According to DD-r2SCANH, C18H14O2Se2 (P-1, no. 2) (+1.5% biaxial strain in the (010) plane, other dimensions held) (remark: doubtful: the k-mesh, or the interpolation on it, may be too coarse) has a theoretical lowest direct bandgap of 1.689 eV.
According to HSE06+D3(BJ), C14H14N4S6 (P-1, no. 2) has a theoretical lowest direct bandgap of 1.276 eV.
At the HSE06+D3 level, C6H6Se4 (P21, no. 4) (at 0.5 GPa) shows a theoretical lowest direct bandgap of 1.690 eV.
According to HSE06 hybrid DFT, Sr2YVO6 (P21/c) (at 8 GPa) has a theoretical lowest direct bandgap of 3.207 eV.